Formula & Symmetry & Case & Functional & Remark & Interaction energy of the pair (negative for attraction) [eV] \\
\hline
Ta₂Sn₄Pt₂PSe₁₅ & Pm & middle pair & SevenNet-l3i5 (machine-learned potential) & doubtful: it includes the strain energy of another functional's geometry & -0.032 \\